Computed values

compound & symmetry & case & method & result \\
\hline
monoclinic Cd$_2$Hg$_3$Se$_3$Te$_2$ & Cm & substitutional Br impurity at the Se site (site 3 of 3), 1 in 9 & r2SCAN meta-GGA & lattice constant a 7.843 Å; lattice constant b 4.531 Å; lattice constant c 18.41 Å; mean distance from the doped site to its 4 nearest neighbours 3.104 Å; change in volume per atom 2.039 % \\
monoclinic Be$_2$La$_2$O$_5$ & C2/c & substitutional F impurity at the O site (site 3 of 4), 1 in 20 & r2SCAN meta-GGA & lattice constant a 7.538 Å; lattice constant b 7.379 Å; lattice constant c 7.448 Å; mean distance from the doped site to its 2 nearest neighbours 1.854 Å; change in volume per atom 0.661 % \\